Calculated properties

ordered MgGe0.5Si0.5N2 (Pmn21, orthorhombic), P-on-Si substitution | DD-RSH-CAM | transition level above valence band (+1/-1): 4.16 eV | transition level below conduction band (+1/-1): 0.65 eV